DFT results

- Lu-doped m-Hf0.5Zr0.5O2 (P21/c), 6.25 cat% Lu, with 1.56% compensating O vacancies, stress-free, one quasi-random Hf15Zr15Lu2O63 cell: HSE06 on r2SCAN+rVV10 geometries (remark: not checked against measurements) theoretical energy gap (counting any defect levels) 4.96 eV
- rock salt-type AlN:Sc (8.33% of cations), stress-free, one quasi-random Al44Sc4N48 cell: HSE06 on r2SCAN+rVV10 geometries (remark: this method missed its lab check) theoretical energy gap (counting any defect levels) 4.03 eV
- La-substituted wurtzite GaN (8.33% cation-site substitution), (0001) film at -2% biaxial strain, one quasi-random Ga44La4N48 cell, lowest unconstrained path found for polarization reversal in 48 formula units: HSE06 on r2SCAN+rVV10 geometries theoretical energy gap (at the transition state) 2.81 eV
- polar orthorhombic ZrO2 whose cation sites are 6.25% Y and 6.25% Gd, with 3.12% of the O sites vacant to compensate, stress-free, one quasi-random Zr28Y2Gd2O62 cell: r²SCAN (remark: not checked against measurements; a more distorted form of the stress-free polar phase is lower; 4f levels left out) theoretical energy gap (counting any defect levels) 3.95 eV